First-principles data

Formula, Symmetry, Case, Method, Remark, Result
Cl at the (530)[001] Σ17 symmetric tilt GB in bcc W, -, solute coverage of one atom per 0.88 nm², RPBE, the same calculation in r2SCAN missed its lab check, "segregation energy at the most stable site, relative to a substitutional site in bulk W (negative = favorable segregation) -2.41 eV"
gaseous Si(nBu)F3, -, name: butyltrifluorosilane, binary-encounter-Bethe (BEB) theory on G0W0 levels//ωB97X-D3(BJ), not checked against measurements, total ionisation cross section σ_ion for 100 eV electrons 16.4 Å²; total ionisation cross section σ_ion for 200 eV electrons 13.7 Å²; total ionisation cross section σ_ion for 500 eV electrons 8.43 Å²; total ionisation cross section σ_ion for 1000 eV electrons 5.21 Å²
adsorbed Pd monomer at a type-B step (triangular microfacet) on Rh(111), -, -, transition-state theory on RPBE with PBEsol's prefactor, the same calculation in r2SCAN+rVV10 missed its lab check on barriers, "downhill hop rate across the step edge, per path, 25 °C 9900 s⁻¹; downhill hop rate across the step edge, per path, 100 °C 430000 s⁻¹; downhill hop rate across the step edge, per path, 250 °C 3.2e+07 s⁻¹; downhill hop rate across the step edge, per path, 400 °C 3.6e+08 s⁻¹"
non-crystalline In-Zn oxide of metal composition In:Zn = 1:3, -, "O atom (neighbours Zn at 2.01 Å (which has 4 O), Zn at 2.05 Å (4 O), Zn at 2.06 Å (4 O), In at 2.18 Å (5 O)), defect-free, melt-quenched sample 5", HSE06 ΔSCF on r²SCAN geometries, not checked against measurements; a learned potential made the glass, ΔEB(O 1s) with respect to the pristine-film O average 0.15 eV
amorphous In-Zn oxide (In:Zn = 2:1), -, "In atom (bonded to 6 O; 3.11 Å from the defect) at interstitial H (charge -1; as H on metal; nearest metals In at 1.9 Å, In at 1.9 Å, In at 2.5 Å, In at 3.1 Å and In at 3.4 Å)", HSE06 on r²SCAN geometries, "such values missed their lab check, which had only other elements; a learned potential made the glass; the structure isn't a minimum in HSE06; usually not the lowest form at this charge; includes a lasting rearrangement of the glass", ¹¹⁵In quadrupolar coupling constant C_Q 205 MHz
gaseous ReO2(NH2), -, name: amidodioxorhenium, binary-encounter-Bethe (BEB) theory on G0W0 levels//ωB97X-D3(BJ), not checked against measurements, maximum total EI cross section 10.8 Å²; electron energy at the peak of the ionisation cross section 84 eV
SiH2I2 on an otherwise clean Ti(0001) surface, -, "coverage 0.84 per nm², reacted: split into SiH (on Ti), H (on Ti) and 2 × I (on Ti), 1 Si-H and 2 I-Si bonds opened", r²SCAN+rVV10, this method missed its lab check; the slab's magnetism is unchecked; the slab's magnetism is probably much exaggerated, "adsorption energy with surface reaction, referenced to the gas-phase molecule (exothermic negative) -6.96 eV"
Si substituting for Ru at the Σ3 (112)[1-10] symmetric tilt grain boundary in RuAl with the CsCl structure, -, "replacing Ru at the most open boundary site, coverage of one solute atom per 0.87 nm²", r²SCAN, not checked against measurements; the host has moments that may be an artifact, energy change on moving the solute from a substitutional site in bulk RuAl to the segregation site -0.13 eV
rutile SnO2, P42/mnm, "W on Sn's site, charge +1, spin 1/2, about D2h symmetry, nucleus: Sn with 6 O at 2.06 to 2.11 Å, 3.73 Å from the atom with the most spin, mean of 4 alike", r²SCAN on HSE06 geometries, sensitive to the k-mesh; the isotropic part lacks core polarization, isotropic ¹¹⁹Sn hyperfine coupling constant A_iso -259 MHz; anisotropic ¹¹⁹Sn hyperfine coupling constant b (A∥ = a + 2b) -5.31 MHz
CCHCHCC(ads) → CHCHC(ads) + C2(ads) on Al-terminated ZrAl3-type ZrAl3(110), -, -, RPBE//rev-vdW-DF2, -, "ETS − EIS, with the adsorbed reactant as initial state 1.58 eV"
"dissociative electron ionisation of an isolated ScCl2(NiPr2) molecule into ScCl2⁺, neutral NiPr2 and 2 outgoing electrons", -, -, ωB97M-V//ωB97X-D3(BJ), not checked against measurements, minimum energy thermochemically required for the reaction at 0 K 11.12 eV
amorphous oxide with a metal composition of In:Ga:Zn = 3:2:1, -, "O atom (bonded to 2 In and 1 Ga at 1.82 to 2.22 Å), defect-free, melt-quenched sample 7", LAK on r²SCAN geometries, "such values missed their lab check; a learned potential made the glass; the sign means little, as η is near 1", ¹⁷O quadrupole coupling C_Q (eQV_zz/h) -4.64 MHz
upward diffusion of subsurface hydrogen at the Co/Si-terminated (110) facet of CoSi2, -, "least strongly bound atom of the H adlayer (9.9 nm⁻², 8 per cell), from its lowest-energy site within 2.15 Å below the surface to its lowest-energy adsorption site, other adatoms remaining on the surface", BEEF-vdW on rescaled rev-vdW-DF2 geometries, not checked against measurements; the saddle leads to a state with another adatom moved, overall activation barrier Ea (not ZPE-corrected) 0.12 eV
β-Si3N4(0001) with NH2 and NH coverages of 6.0 and 6.0 nm⁻², -, "band of the scissor of NH2 bonded to Hf and Si (3 modes per cell) at the reacting site after the step N-HfCl3* + N2H4 → N-HfCl2(NHNH2)* + HCl (earlier: HfCl4 binds at N-H and loses Cl as HCl), 1.5 nm² supercell", r²SCAN+rVV10, such values missed their lab check in r2SCAN+rVV10; the product may have lower forms, harmonic band position averaged over modes with intensities as weights 1565 cm-1; vibrational wavenumber in the harmonic approximation with hydrogen exchanged for deuterium 1159 cm-1
InGaZnO4, P2/m, "Al on Ga's site next to a vacancy of Zn, with its cations ordered, net spin 1 μB at charge -1 and 0 μB at charge -2", r²SCAN, one charge is never the lowest (negative U); from an extrapolated curve; such values missed their lab check, "structural relaxation energy of the q = -1 state from the atomic positions of the q = -2 state 0.36 eV; electron–phonon coupling strength (Huang–Rhys factor) in charge state -1, from the geometry of charge state -2 7.2"
wurtzite ZnO, -, "(Ag_Zn–V_Zn) defect complex, net magnetization 0 μB (q = -1), 1 μB (q = -2)", r²SCAN, such values missed their lab check, "structural relaxation energy of the q = -1 state from the atomic positions of the q = -2 state 0.37 eV; electron–phonon coupling strength (Huang–Rhys factor) in charge state -1, from the geometry of charge state -2 12; effective phonon energy ħΩ in charge state -1, along the -1/-2 configuration coordinate 18 meV; structural relaxation energy of the q = -2 state from the atomic positions of the q = -1 state 0.43 eV; electron–phonon coupling strength (Huang–Rhys factor) in charge state -2, from the geometry of charge state -1 15; effective phonon energy ħΩ in charge state -2, along the -1/-2 configuration coordinate 19 meV"